r2SCAN predicts that the (30-31)[1-210] symmetric tilt grain boundary in hcp Re (remark: may depend on the cell's size) has a shortest Re-Re distance of 2.45 Å.